crystal & symmetry & system & method & remark & principal ¹¹⁹Sn hyperfine coupling constant of smallest magnitude [MHz] & intermediate-magnitude principal value of the ¹¹⁹Sn hyperfine tensor [MHz] & tin-119 hyperfine tensor eigenvalue with the largest absolute value [MHz] \\
\hline
rutile stannic oxide & P4_2/mnm, No. 136 & antimony–indium complex (Sb_Sn–In_Sn), charge +1, spin 1/2, about Cs symmetry, nucleus: Sn with 6 O at 2.05 to 2.08 Å, 4.77 Å from the atom with the most spin, mean of 2 alike & HSE06 & the isotropic part lacks core polarization & 15.2 & 17.7 & 17.8 \\